Computed values

We ran harmonic transition-state theory on optB88-vdW//rev-vdW-DF2 on Si2H6* → 2 SiH3* on Cl-precovered Rh(211) (5.6 Cl/nm²) (in-plane cell area 1.07 nm²) (remark: the same calculation in rev-vdW-DF2 missed its lab check on clean surfaces' barriers; the path may rise further; any barrier to entering the layer is left out; only an estimate, as no saddle converged) and found that its log10 of the reactive uptake coefficient at 300 °C, excluding site blocking by the layer is -0.7.